Calculated properties

Compound; Space group; Case; Method; Volume [Å³/atom]
HfTiO4; Pmn21; biaxially strained by -3.6% in the (010) plane; DFT (PBEsol); 18
Y2Ga3N5; Immm; -; PET-MAD-S 1.6 (machine-learned potential); 12
TiSi; Cmmm; biaxially strained by +3% in the (001) plane; r2SCAN meta-GGA; 15
KBaI3; P4/mbm; -; DFT (PBE); 56